Calculated properties

r²SCAN ΔSCF on r²SCAN+rVV10 geometries predicts that a surface Mo atom (bonded to O and 10 Mo, and to O of the adsorbate; 1.1 Å below the adsorbate-free surface's top heavy atom) beside reacted BuPO3H2 (split into C4H10O3P (on Mo) and H (on O)) on 0.5 ML O(3-fold hollow)/Mo(110)-(2×1) (surface coverage 0.55 nm⁻²) (remark: its lab check passed, but had no case like this; other products may be lower) has a Mo 3d5/2 binding energy (referenced to the Fermi level, calibrated to one measured line) of 228.24 eV, a Mo 3d5/2 binding energy shift relative to the substrate peak of 0.34 eV, an initial-state Mo 3d5/2 chemical shift referenced to the substrate signal of 0.47 eV and a Mo 3d5/2 core-level shift from the substrate line (final-state part only) of -0.13 eV.
LAK on r²SCAN geometries gives an O atom (bonded to 2 In, 1 Ga and 1 Zn at 1.88 to 2.40 Å) in amorphous multicomponent oxide with In, Ga and Zn cations in a mole ratio of 2:1:3 (defect-free, melt-quenched sample 7) (remark: such values missed their lab check; a learned potential made the glass; the sign means little, as η is near 1) an oxygen-17 quadrupolar coupling C_Q of 3.33 MHz.
RPBE on r²SCAN geometries gives the recoil ejection of O from the surface of bare rutile TiO2 (110) slab (O bonded to 3 Ti atoms of the slab and 1.11 Å lower than the highest atom, initial velocity along the outward normal, 1.15 nm² supercell, T = 0 K) (remark: not checked against measurements) an unrelaxed removal energy of neutral O (all atoms fixed) of 8.20 eV.
r2SCAN meta-GGA gives LuCu2 in Imma, no. 74 (remark: not checked against measurements) a SF,open/SF,total of 86 %, a relative Fermi surface area of closed hole-like pockets of 12 % and a relative Fermi surface area of closed electron-like pockets of 3 %.
r2SCAN meta-GGA gives the 13 O atoms (those within 4 Å of the defect) at interstitial H (charge -1; as H on metal; nearest metals Zn at 1.7 Å, Zn at 1.7 Å, Ga at 2.6 Å, Ga at 3.0 Å and Zn at 3.4 Å) in amorphous gallium zinc oxide with an atomic Ga:Zn ratio of 1:1 (remark: not checked against measurements; a learned potential made the glass; the structure isn't a minimum in HSE06; usually not the lowest form at this charge; without the cell's charged background, about 0.2 eV higher per unit of positive charge) an average initial-state O 1s core-level binding energy shift relative to the same atoms in the defect-free structure of -0.04 eV.
LAK on r²SCAN geometries gives an O atom (bonded to 2 Ga and 1 Zn; 3.19 Å from the defect) at an O vacancy with one H 2.9 Å away (charge -1; as H on metal; the missing O was bonded to 3 Ga; the metals nearest to the vacant site are Ga at 1.5 Å, Ga at 1.6 Å, Ga at 2.1 Å, Ga at 3.1 Å and Ga at 3.5 Å) in amorphous gallium zinc oxide with an atomic Ga:Zn ratio of 5:1 (remark: such values missed their lab check; a learned potential made the glass; metals trap two of the electrons) an oxygen-17 quadrupolar coupling C_Q of 4.42 MHz.
r²SCAN+rVV10 predicts that an Al atom (bonded to 2 C and Cl, and to O of the surface) of intact adsorbed AlMe2Cl on amorphous Si2N2O with 1.7 NH2, 3.4 OH and 3.4 NH per nm² (coverage 0.85 per nm²) (remark: one small patch, and a learned potential made the glass; the surface is metastable, as it has a lower form) has a smallest bonded Al–C distance of 1.95 Å, a length of the longest aluminum–carbon bond of 1.97 Å, an Al–Cl bond length of 2.21 Å, an Al–O bond length to the surface of 1.91 Å and a vertical position with respect to the top non-H surface atom prior to adsorption of 0.6 Å.
B3LYP-D4/C-PCM predicts that TS1 for OH⁻-induced cleavage of the Si-Si bond of the Si cluster model Si(SiH3)(OH)2-SiH3 in water (1 further explicit water, etchant at 1 mol/L, associative path; at this point: Si-O forms and 2 H transfers) has a r(Si–Si_leaving) of 2.350 Å, an imaginary frequency magnitude of 187 cm⁻¹, an incipient Si–O bond length of 2.714 Å and an angle between the forming bond and the leaving-group bond of 74 degrees.
optB86b-vdW on r²SCAN geometries predicts that Cr migration by the vacancy mechanism in Ru2Al3 in I4/mmm (on Al's site, paired with a vacancy of Al) (remark: the same calculation in r2SCAN missed its lab check; an upper bound) has an Ea for diffusion at constant cv of 0.56 eV.
HSE06 hybrid DFT gives an O atom (bonded to 1 Al at 1.76 Å, 1 Zn at 2.00 Å and 1 In at 2.11 Å; 2.4 Å from the defect's centre; 1.8 Å into the amorphous InGa3Zn2O8 from the interface) at N on O's site with added H (charge +4; spin moment 2 μB; 0.4 Å into the amorphous InGa3Zn2O8 from the interface) in a stack of a-Al2O3 on a-InGa3Zn2O8 (remark: one small model of the interface; includes a wider rearrangement of the stack; an unsure alignment) a ground-state O partial charge from intrinsic atomic orbitals of -0.99 e.
r²SCAN+rVV10 gives initially unpassivated InP(110) with oxygen adsorbed to an areal density of 24.5 atoms/nm² (simulation cell with a 1.47 nm² cross-section parallel to the surface) (remark: a rebuilt layer, which a real surface needn't reach) a mean QTAIM (Bader) atomic charge in the starting surface, surface P subsequently bonded to 4 added O of -0.87 e and a mean net atomic charge (Bader) after modification, surface P with 4 added O neighbors of 3.88 e.
r²SCAN+rVV10 gives the band of the bend of CH bonded to two C and Hf (the 2nd highest in wavenumber of 6 such; one mode per cell) at the reacting site after the step O-H* + (O)2Hf(C5H5)(NMe2)* → (O)3Hf(C5H5)* + HNMe2 (earlier: HfCp(NMe2)3 binds at O-H and loses NMe2 as HNMe2, then the grafted group loses NMe2 as HNMe2 to another O-H) on amorphous SiO2 surface carrying 4.1 × 10¹⁴ OH/cm² (cell covering 1.5 square nanometres) (remark: such values missed their lab check in r2SCAN+rVV10; one small patch, and a learned potential made the glass; the product may have lower forms) a wave number (harmonic) of 1279 cm⁻¹ and a harmonic vibrational frequency upon H-to-D isotopic substitution of 1005 cm⁻¹.